crystal, space group, system, functional, remark, result, experiment
cubic MnCoNiIn, F4̄3m, -, r2SCAN meta-GGA, -, average volume per atom 13.6 A^3/atom, -
tetragonal indium, I4/mmm, -1.5% biaxial strain in the (100) plane, r2SCAN meta-GGA, -, ρ(300 K) 9.5 μΩ-cm, "unstrained In (I4/mmm): resistivity = 8 μΩ cm (293 K, bulk metal)"
Sc3As2S, Immm, -, DFT (PBEsol), -, calculated energy band gap 0.00 eV, -
rhombohedral HfSTe, R3̄m, -, HSE06+D3(BJ), -, E_f -1.41 eV/atom, -
hexagonal YRh₂Zn₃, P6/mmm, -, DFT (PBEsol), -, E_f -0.53 eV/atom, -
TaTiHf2Nb2Si4, P2/m, -, r²SCAN+D3(BJ), -, average volume per atom 16.1 A^3/atom, -
hexagonal SnCdSe₂, P6₃mc, -, r²SCAN+rVV10, -, crystallographic density Dx 5.298 g/cm^3; ⟨dNN⟩ 2.656 Å; a 4.165 Å; c-axis lattice parameter 16.23 Å; mean bond length between the Cd site and its 3 nearest neighbours 2.554 Å, -
insoluble anhydrite (calcium sulfate), -, -, r2SCAN meta-GGA, -, lowest optical phonon frequency at Γ (imaginary shown as negative) 60.64 cm-1, -
rhombohedral Hg₃S₂Te, R3m, -, PET-OMAD-S (machine-learned potential), -, arithmetic mean of the Voigt and Reuss shear moduli 11.82 GPa; Young's modulus (Voigt–Reuss–Hill average) 32.82 GPa; elastic constant C11 63.78 GPa; elastic constant C12 41.29 GPa; elastic constant C13 37.88 GPa; elastic constant C33 83.94 GPa, -
tetragonal ZrVRu₂, P4/mmm, -, LDA (VWN), doubtful: it includes the strain energy of another functional's geometry, energy relative to the composition-weighted average of VRu and ZrRu in their Pm3̄m forms 123.3 meV atom⁻¹, -
Pb4SnTe5, Immm, -, r2SCAN meta-GGA, doubtful, hole effective mass (harmonic mean over directions) 0.097 mₑ, -
rhombohedral VSiO₂, R3̄m, -, r2SCAN meta-GGA, without LO-TO splitting, ω_max(Γ) 654 cm-1, -
In2Al2N3As, Cmm2, on the lattice of Ga2Al2N3As, MACE-MPA-0 (machine-learned potential), -, lowest optical phonon frequency at Γ (imaginary shown as negative) 91.60 cm-1, -
tetragonal ScCoAl₂, P4/mmm, -, DFT-LDA, doubtful: the cell and its end members may not have kept one structure, energy relative to the composition-weighted average of ScAl and CoAl in their Pm3̄m forms 209.1 meV atom⁻¹, -
trigonal GeSi₅C₅Sn, P3m1, at 20 GPa, GFN1-xTB (tight binding), -, density of states N(E) averaged over approximately EF ± 0.4 eV 0.091 states/eV per atom, -
KLaTi2O6, Imm2, -, HSE06 hybrid DFT, -, calculated energy band gap 3.47 eV, -